Simulation summary

Task: estimate the rev-vdW-DF2 result for the band of the C-C stretch of CH3 bonded to C (mixed with the rock of CH3 bonded to C; skeletal bend at C bonded to three C and N; the highest in wavenumber of 3 such; 4 modes per cell) at the reacting site after the step O-H* + Mo(NtBu)2(NMe2)2 → O-Mo(NtBu)2(NMe2)* + HNMe2 on α-cristobalite SiO2(101) surface with 4.9 single silanol groups per nm² (1.6 nm² supercell) (remark: not checked against measurements; the product may have lower forms).
Answer: out-of-plane IR intensity per cell 14 km/mol